Calculated properties

crystal & symmetry & functional & V$_{zz}$ at the Ag nucleus [×10²¹ V/m²] & asymmetry parameter of the electric field gradient at Ag & V$_{zz}$ at the P nucleus [×10²¹ V/m²] & asymmetry parameter of the electric field gradient at P \\
\hline
AgPH$_{2}$Se$_{4}$ & P1, no. 1 & DFT-r2SCAN & 2.93 & 0.54 & -4.03 & 0.74 \\